First-principles data

We ran r2SCAN + SOC on trigonal CaSiTeO6 [P-31c, no. 163] and found that its r²SCAN energy gap with spin-orbit interaction is 4.33 eV.
When Pd7Pt [Fm-3m] is calculated with r2SCAN, the average spin moment m_s per Pt site including the moments it induces is 0.41 μ_B.